Simulation summary

Hg2B (mercury boride) (space group P-3m1) by PBEsol → density of states within about 0.2 eV of the Fermi energy 0.355 states/eV per atom
intermetallic HfZr2Ni (space group P4/mmm), using the HfZr2Pd cell parameters by HSE06 → density of states within about 0.2 eV of the Fermi energy 0.889 states/eV per atom, mean Fermi velocity ⟨vF⟩ 3.044 10⁵ m/s
Si6GeCSn4 (space group C2) by LDA (remark: doubtful: it includes the strain energy of another functional's geometry) → ΔEf 0.3 eV/atom
Mo3Cu (space group Pm-3n) by PET-OMat-S (machine-learned potential) → bulk elastic modulus 199 GPa